crystal  space group  system  theory  remark  result  observed
Ag2InBr5  Cmcm  -  SevenNet-0 (machine-learned potential)  doubtful: it relaxed to a cell whose proportions differ from the given one's by over 8%  formation energy -0.7 eV per atom  -
InGa3Al2N6  C222  -3% biaxial strain in the (001) plane  DFT (r2SCAN)  -  energy relative to the unstrained cell 18.09 meV/atom; mean in-plane stress, positive in tension -8.596 GPa  -
Mg3AuAg2  P4/mmm  -  DFT (r2SCAN)  -  lattice constant a 3.321 Å; lattice constant c 9.657 Å; density 7.571 g/cm³; mean distance to the nearest neighbour 2.836 Å  -
SnIn2Se2Te2  I-4m2  -  PET-OMat-S (machine-learned potential)  without LO-TO splitting  highest zone-center phonon 183 cm⁻¹  -
SiC  Imm2  -  vdW-DF2  doubtful: it includes the strain energy of another functional's geometry  formation energy 0.7 eV per atom  SiC (3C, F-43m): formation enthalpy = -62.7 kJ/mol (298 K)
RbSbSeTe  R3m  fixed KSbSeTe cell  DFT (r2SCAN)  -  theoretical band gap 1.0 eV  -
C3H12AlN  R3m  -  r²SCAN+rVV10  doubtful  electron effective mass 1.68 electron masses  -
MnIrCoSn  F-43m  +1% [110] uniaxial strain  PBEsol+DMFT  -  largest lasting moment of a d shell in the paramagnet 3.710 μB; largest instantaneous moment of a d shell 3.841 μB  -
Li3NbS2Se2  Cmm2  -  SCAN  -  theoretical smallest direct gap 3.070 eV  -
ZrNbPd12Sb2  I4/mmm  -  DFT-PBEsol  -  volume 16 Å³ per atom  -
ordered Zr0.125Ti0.875S  P-6m2  -  PET-MAD-S 1.6 (machine-learned potential)  -  shear modulus (Hill average) 78.57 GPa; Young's modulus (Hill average) 193.8 GPa; elastic constant C11 193.8 GPa; elastic constant C12 65.42 GPa; elastic constant C13 81.97 GPa; elastic constant C33 257.6 GPa  -
Cs3KRb2Te6  Imm2  -  B1WC  -  theoretical band gap 1.5 eV  -
Mo2Re2SSe7  Cm  +0.8% [001] uniaxial strain  rev-vdW-DF2  -  volume 20 Å³ per atom  -
NaNCO  Cm  on the lattice of AgNCO  hybrid DFT (HSE06)  -  theoretical smallest direct gap 5.910 eV  -
V5Ir  Cmmm  -  DFT (r2SCAN)  -  lattice constant a 4.302 Å; lattice constant b 12.53 Å; lattice constant c 2.958 Å; density 9.308 g/cm³; mean distance to the nearest neighbour 2.543 Å; shortest distance from Ir to its first shell of neighbours 2.600 Å  -
Zr3Ru3Si2Ge  P-62m  P-62m-ordered, unlike-pair fraction 42%  DFT-PBEsol  -  volume 16 Å³ per atom  -
Pt5PdS12  C2/m  +1.6% uniaxial strain along [100]  CAM-B3LYP  -  theoretical band gap 3.5 eV  -
TlGaSTe  P3m1  +2% biaxial strain in the (0001) plane  r²SCAN+D3(BJ)  -  density of states within about 0.2 eV of the Fermi level 0.067 states/eV per atom; energy relative to the unstrained cell 4.935 meV/atom; mean in-plane stress, positive in tension 1.395 GPa  -
bcc elemental chromium  -  -  PBEsol+DMFT  -  theoretical band gap 0.0 eV  band gap = 0 eV (bcc, a metal, no gap)
La2MnCuSi4  Amm2  -  MS-B86bl  -  density of states within about 0.2 eV of the Fermi level 0.439 states/eV per atom; spin polarisation near the Fermi level -33.84 %; largest spin moment on one atom 2.555 μB  -
AuInS2  P42/m  ε_biax = +0.5% in the (001) plane  CHGNet 0.3.0 (machine-learned potential)  -  energy relative to the unstrained cell 0.051 meV/atom; mean in-plane stress, positive in tension 0.046 GPa  -
Ni2PdAuSn2  P4/nmm  -  DFT-PBEsol  -  volume 16 Å³ per atom  -
C14H18Br2At2N2  P-1  -1.5% [100] uniaxial strain  DFT (r2SCAN)  -  hole mass (harmonic mean over directions) 4.435 m_e  -
Hg7S2Te5  R3m  -  Stillinger-Weber (force field)  without LO-TO splitting  highest zone-center phonon 318 cm⁻¹  -
Ta2MoAl8Ni  P3m1  -  PET-OMat-S (machine-learned potential)  -  lowest optical phonon at the zone centre (negative if imaginary) 92.47 cm⁻¹  -
MgAgInTe3  Cm  -  DFT-PBEsol  -  volume 33 Å³ per atom  -
Zn2Ga3AlO8  R-3m  +1.8% shear strain between [1-100] and [0001]  DFT-PBEsol  doubtful  hole mass (harmonic mean over directions) 1.840 m_e  -
Ti2NbVO8  P2/m  -  rMS-RPBEl  -  theoretical band gap 0.0 eV  -
CsGeN  P4/nmm  -  PET-MAD-S 1.6+D3(BJ) (machine-learned potential)  -  lowest optical phonon at the zone centre (negative if imaginary) 48.03 cm⁻¹  -
CdMn3Se2Te2  R3m  -  DFT (r2SCAN)  not the ground state  formation energy -0.7 eV per atom  -
carbon bisulfide (CS2)  P42/mnm  1.5 GPa  DFT (LDA)  -  volume 20 Å³ per atom  -
Hf3Mn2Ag  P4/mmm  -  SevenNet-l3i5 (machine-learned potential)  -  bulk modulus 149 GPa  -